First-principles data

| formula | space group | method | result |
|---|---|---|---|
| monoclinic Rb3Se2O8 | C2/m, no. 12 | r2SCAN | volume 18.0 Å³ per atom |
| CaF2-type Ga2Pt | - | PBE | density 10.24 g/cm³; energy above competing phases -24 meV/atom; cohesive energy 4.17 eV/atom; states at Fermi level 0.42 per eV per atom |
| MgIrZn2 | Fm-3m | r2SCAN | bulk modulus 140 GPa |
| NaZn2InSe4 | R-3m | r2SCAN | calculated band gap 1.66 eV |